RPBE gives the CsCl-type RuAl Σ3 (111)[1-10] symmetric tilt boundary with Al replacing Ru (1.62 solute atoms per nm²) (remark: not checked against measurements) an energy of segregation from the same kind of site in bulk RuAl to the most stable site (negative if bound) of -0.57 eV.